Compound; Symmetry; System; Theory; WF [eV]
CoNiB; Ima2, #46; (010) face, 9.8 Å film; DFT-PBEsol; 4.41